Computed values

1. initially clean Si(100)-p(2×2) (asymmetric dimers) with 5.1 HBr/nm² added, recoil ejection of Br from the surface, bromine at the very top of the slab, attached through 1 Br–Si bond, recoiling perpendicularly outward, 0 K, 1.18 nm² cell: r²SCAN (remark: on a coarse k-mesh that may miss the band edges) theoretical band gap of the slab (before the kick) 1.68 eV